Calculations on La10CuAu [I4/mmm] with rVV10 (remark: doubtful: it includes the strain energy of another functional's geometry) yield an energy of mixing from La5Au and La5Cu in the P4/mmm structure of 2.657 meV/atom.